Simulation summary

1. a single Pd adatom on bare Si(100), with buckled dimers (p(2×2)): transition-state theory on rev-vdW-DF2 with r²SCAN+rVV10's prefactor (remark: the same calculation in r2SCAN+rVV10 missed its lab check on barriers) jump rate per path in the next-easiest direction after the easiest at 25 °C 2000 s⁻¹, jump rate per path in the next-easiest direction after the easiest at 100 °C 130000 s⁻¹, jump rate per path in the next-easiest direction after the easiest at 250 °C 1.4e+07 s⁻¹, jump rate per path in the next-easiest direction after the easiest at 400 °C 1.9e+08 s⁻¹
2. supported Rh_6 cluster on Ru(0001) with a quarter-monolayer (2×2) adlayer of hcp-site O, lowest form found, unreacted with the surface: r²SCAN+rVV10 (remark: this method missed its lab check; a larger cell may hold a lower, longer shape; rests on an intact structure that is metastable against reacting with the surface; the program warned about an electronic state; the slab's magnetism may be an artefact) average adatom–adatom binding energy per atom of the cluster, isolated-adatom reference (positive = attractive) 0.73 eV, adatom detachment energy (one atom, final state an isolated adatom) 1.19 eV
3. zinc blende InP (space group F-43m), Au at the In position, charge -2: PBEsol Au–P distance to the 4 nearest P neighbors 2.42 Å, radial force constant k_r between Au and each of its 4 nearest P neighbours 4.0 eV/Å²
4. gaseous WCl3(OH)⁻, quartet, anion of: trichloro(hydroxo)tungsten: ωB97X-D3(BJ) largest Cl–W–O bond angle 137 degrees
5. rutile TiO2 with 1 Ti replaced by Sr and 2 interstitial hydrogen in a supercell of 8 formula units, lowest arrangement found, stress-free, space group Cm, the ideal rutile cell's axes a ≤ b: LDA (remark: not checked against measurements; the rutile cell is partly reconstructed; functionals disagree on how polar it is; one mode may be slightly unstable; undoped rutile TiO2 comes out much too soft; includes local shifts around the defects) mean Ti polar displacement ⟨u_a⟩ 0.025 Å, average polar displacement of Ti along b 0.018 Å, avg. Ti polar shift ∥ c 0.000 Å, ionic polarisation using formal charges 7.7 μC/cm²
6. amorphous In-Ga-Zn-O (In:Ga:Zn = 1:3:2), H atom (neighbours Ga at 1.55 Å (which has 3 O); nearest O at 2.48 and 2.49 Å) at an O vacancy holding one H (charge 0; as H on metal; the missing O was bonded to 2 Ga and 1 Zn; nearest metals Zn at 1.4 Å, Ga at 1.9 Å, Ga at 2.3 Å, Zn at 3.1 Å and Zn at 3.7 Å): r²SCAN (remark: not checked against measurements; a learned potential made the glass; this form is never the stable one in HSE06) ¹H isotropic hyperfine parameter a 1.3 MHz, ¹H hyperfine coupling tensor principal component (smallest in magnitude) 0.5 MHz, ¹H hyperfine coupling tensor principal component (intermediate in magnitude) 0.6 MHz, principal ¹H hyperfine coupling constant of greatest magnitude 3.0 MHz
7. wurtzite GaN with Y on 33.3% of the cation sites, (0001) film at +3% biaxial strain, one quasi-random Ga32Y16N48 cell, uniform polarization reversal through the layered hexagonal structure: r²SCAN+rVV10 half the switched polarization along c 90.4 μC/cm², average displacement of the anions with respect to the cations 0.976 Å, anion effective charge Z_eff averaged over its displacement -3.15 e
8. TiBr4 (space group Pa-3): optB88-vdW//rev-vdW-DF2 (remark: not checked against measurements) ΔG_f(200 °C) from Ti(s) and Br2(g, 1 bar), harmonic approximation -1.240 eV atom⁻¹, ΔG_f(300 °C) from Ti(s) and Br2(g, 1 bar), harmonic approximation -1.185 eV atom⁻¹, ΔG_f(400 °C) from Ti(s) and Br2(g, 1 bar), harmonic approximation -1.131 eV atom⁻¹
9. β-Si3N4, Pt interstitial, charge -1, spin 1/2, about C3h symmetry, nucleus: Pt with 9 N at 2.55 to 2.93 Å and 3 Si at 2.58 Å, part of the defect and with the most spin: r²SCAN on HSE06 geometries (remark: this charge is never the stable one) net unpaired spin inside the atomic Voronoi polyhedron 0.350 electrons
10. elementary step PH3* + * → PH2* + H* on CoSi2(111) with Si termination: RPBE//rev-vdW-DF2 activation energy from the adsorbed reactant 0.93 eV, TS energy vs. gas-phase reactant 0.19 eV
11. a single Ru adatom on bare WC(0001), ending in W: r²SCAN+rVV10 (remark: this method missed its lab check on metal adatoms) energy of adsorption from the free atom (negative for stable adsorption) -5.971 eV
12. A15 Ta3Sn, r2SCAN structure: LAK Fermi velocity averaged over the Fermi surface 3.71 ×10⁵ m/s
13. hydroxyl-covered monoclinic HfO2(-111) with OH densities of 2.3 nm⁻² (terminal) and 2.3 nm⁻² (bridging), surface O atom (bonded to 3 Hf, and to Hf of the adsorbate; 1.2 Å below the adsorbate-free surface's top heavy atom) beside the adsorbed product of the step (O)2Hf(NMe2)2* + H2O → (O)2Hf(NMe2)(OH)* + HNMe2 (earlier: Hf(NMe2)4 binds at O-H and loses NMe2 as HNMe2, then the grafted group loses NMe2 as HNMe2 to another O-H), coverage 0.76 per nm²: PBEsol ΔSCF on r²SCAN+rVV10 geometries (remark: its lab check passed, but had no case like this; the product may have lower forms) O 1s core-level binding energy (CLBE, from the surface's pre-adsorption vacuum level, aligned to one measured peak) 535.30 eV, O 1s binding energy shift relative to the substrate peak -0.04 eV
14. alpha-quartz SiO2, Ir at the Si position, charge +1: r²SCAN (remark: such values missed their lab check; the frozen core may make Si's shifts 10 to 20% too large) initial-state Si 2p core-level binding-energy shift relative to the perfect crystal, averaged over 2 atoms 3.1 Å from the defect center 1.10 eV, initial-state Si 2p BE shift vs. pristine bulk (one atom at 3.2 Å from the defect center, lower-valued of 2 distinct environments there) 0.81 eV, initial-state ΔE_B(Si 2p) w.r.t. perfect crystal (one atom at r = 3.2 Å from defect center, higher-valued of 2 site types at this r) 1.25 eV
15. LaMgGa (space group P-62m), r2SCAN structure: r²SCAN + spin-orbit coupling + Boltzmann transport with a constant mean free path (remark: the same calculation in r2SCAN missed its lab check; so anisotropic that a polycrystal's value can lie far from the mean) effective carrier density derived from the magnitude of the averaged Hall coefficient at 295 K 0.169 ×10²² cm⁻³, Hall-effect mobility at 295 K per nm of carrier mean free path 2.65 cm²/Vs
16. CaSi2 (space group R-3m), 0.2 at.% excess Si: PBEsol + transition-state theory with r²SCAN vibrations (remark: the same calculation in r2SCAN missed its lab check on diffusion in compounds; a lower path may exist) in-plane (basal) diffusion activation energy Q of Ca at 300 °C (net atomic transport, not tracer) 0.85 eV, common logarithm of the basal-plane net-transport diffusivity (not the tracer value) of calcium in cm²/s at 100 °C -16.5, common logarithm of the basal-plane net-transport diffusivity (not the tracer value) of calcium in cm²/s at 300 °C -12.5, common logarithm of the basal-plane net-transport diffusivity (not the tracer value) of calcium in cm²/s at 400 °C -11.4
17. AlN(10-10), with one NH2 on each top Al and one H on each top N, band of the Al-N stretch of NH2 bonded to Al (mixed with the motion of the slab's own bonds; 2 modes per cell) at the reacting site before the step N-H* + Hf(NEtMe)4 → N-Hf(NEtMe)3* + HNEtMe, 0.9 nm² cell: rev-vdW-DF2 (remark: not checked against measurements) surface-normal component of the infrared intensity per cell 1.3 km/mol
18. gaseous Ru(CO)4(thf)⁺, doublet, cation of: tetracarbonyl(tetrahydrofuran)ruthenium: ωB97X-D3(BJ) charge on the Ru atom from Hirshfeld population analysis (HPA) 0.33 e, lowest sum of C and O Hirshfeld charges within one carbonyl ligand 0.07 e, most positive Hirshfeld charge on a single CO ligand 0.11 e, Hirshfeld charge on the tetrahydrofuran ligand 0.31 e, net Hirshfeld spin population at the Ru site 0.68, Hirshfeld spin population per carbonyl ligand (minimum value) 0.06
19. W (110), bare, reaction [C4H9N]H* + HfCl4 → [C4H9N]HfCl3* + HCl at a full inhibitor layer of butylamine (bound by BuNH2 → C4H10N* + ½ H2; 6.1 per nm²), less one molecule per cell,, 1.48 nm² cell, gas at 10 Pa: transition-state theory on r²SCAN+rVV10 (remark: not checked against measurements; from a constrained structure, not a true saddle; the separated products may be too high; the top may be a constrained point on the way into the layer; with estimated vibrations) log₁₀ of the net reaction rate per surface site (s⁻¹) at 150 °C, side reactions ignored -20.2, log₁₀ of the net reaction rate per surface site (s⁻¹) at 250 °C, side reactions ignored -16.5, log₁₀ of the net reaction rate per surface site (s⁻¹) at 350 °C, side reactions ignored -14.0
20. low-density non-crystalline InGaZnO4 (mass density 5.53 g/cm³), In atom (bonded to 6 O at 2.11 to 2.31 Å), defect-free, quenched sample 3: LAK on r²SCAN geometries (remark: such values missed their lab check, which had only other elements; a learned potential made the glass) ¹¹⁵In nuclear quadrupole coupling constant (C_Q) 129 MHz
21. monoclinic ZrO2 (space group P21/c), La on Zr's site, charge 0, spin 1/2, about C1 symmetry, nucleus: O with 2 Zr at 2.05 to 2.12 Å, 1 O at 2.10 Å and 1 La at 2.37 Å, with the most spin: DD-PBE0 on HSE06 geometries (remark: a lower, rearranged state exists) ¹⁷O Fermi contact term -52.1 MHz, A_dip(¹⁷O) (A∥ = A_iso + 2A_dip) -79.4 MHz, electric quadrupole interaction constant eQV_zz/h of O-17 -8.03 MHz, net unpaired spin inside the atomic Voronoi polyhedron 0.483 electrons
22. gaseous Ge(OEt)2, name: diethoxogermanium: binary-encounter-Bethe (BEB) theory on Hartree-Fock orbitals with an ωB97M-V threshold (remark: not checked against measurements) σ_ion (total, electron impact, 10 eV) 0.0698 Å², σ_ion (total, electron impact, 12 eV) 0.424 Å², σ_ion (total, electron impact, 15 eV) 1.72 Å², σ_ion (total, electron impact, 20 eV) 5.13 Å², σ_ion (total, electron impact, 30 eV) 10.5 Å², σ_ion (total, electron impact, 50 eV) 15.3 Å²
23. reaction O2* → 2 O* on Ir(111) precovered with 1.9 (MeCp) per nm², 1.61 nm² cell: RPBE//rev-vdW-DF2 activation energy from the adsorbed reactant 0.11 eV, E_TS − E(separately adsorbed products) 1.98 eV
24. Ga dangling bond back-bonded to three N atoms near the Al2SiO5/GaN(0001) interface, 0.9 Å into the GaN from interface 1, the Ga face, (0001), of GaN against Al2SiO5, total charge 0, reaction: Ga• + H2 → Ga-H + H: HSE06 (remark: one path at one site in one model; the released atom ends up bonded, not free; not checked against measurements) formation energy of the initial state from the neutral dangling bond and gas-phase H2 1.10 eV, transition-state energy, E_TS, with the bare neutral dangling bond and H2 in the gas phase as the energy zero 1.70 eV, asymptotic reaction energy (separated reactants to separated products) 1.42 eV
25. gas-phase dissociative electron attachment e⁻ + Sn(OH)(OiPr) → Sn(OH)⁻ + OiPr: CCSD(T)//ωB97X-D3(BJ) (remark: not checked against measurements) thermochemical threshold at 0 K 2.85 eV
26. Cu (111), bare, reaction Ru(EtCp)2 → Ru(EtCp)* + EtCp* (Ru(EtCp)2 = bis(ethylcyclopentadienyl)ruthenium), 0.88 nm² cell, gas at 10 Pa: transition-state theory on r²SCAN+rVV10 (remark: this method missed its lab check on sticking probabilities; from a constrained structure, not a true saddle; with estimated vibrations) log10(A / s⁻¹) for the reaction from the adsorbed state at 250 °C 12.4, lg(k/s⁻¹) for the reaction starting from the adsorbed state, 250 °C 4.1
27. Mo((CH3)3CN)2(CH3NCH2)(N(CH3)2) adsorbed on Si-terminated Mo5Si3(110): rev-vdW-DF2 Bader net charge Q_ads -1.60 e, work function change upon adsorption at one adsorbate per 1.68 nm² -1.21 eV, top harmonic vibrational frequency of the adsorbed species 3051 cm⁻¹
28. gas-phase ion-pair dissociation e⁻ + CH2ClI → CHClI⁺ + H⁻ + e⁻: B2GP-PLYP-D3(BJ)//ωB97X-D3(BJ) (remark: not checked against measurements) thermochemical threshold at 0 K 11.42 eV
29. gaseous W(OH)3, name: trihydroxotungsten: r²SCAN-D4//ωB97X-D3(BJ) (remark: a ground state's spin is unsure) electronic energy of the S = 1/2 state relative to the S = 3/2 state 0.12 eV
30. RuAl (space group Pm-3m), F at the Al position: PBEsol + defect scattering theory (remark: not checked against measurements) Δρ_0/c in the dilute limit 5.45 μΩ cm per at.%
31. SF6 adsorbate on a clean GaN(10-10) substrate, coverage 1.01 per nm², intact: HSE06-D3//r²SCAN+rVV10 (remark: not checked against measurements; at best metastable, as a reacted form is lower in r2SCAN+rVV10) adsorption energy (negative if bound) -0.31 eV
32. InSb (space group F-43m), intrinsic stacking fault on (111), under 3% tensile strain along the plane's normal, counting the work against that constant stress, repeated every 43 Å: TASK on r²SCAN geometries (remark: not checked against measurements; a shift away from the gap comes only from the repetition) computed decrease in band gap -0.006 eV, valence-band offset relative to the perfect crystal (positive when the edge is higher) 0.007 eV, conduction band offset relative to the perfect crystal (positive upward) 0.013 eV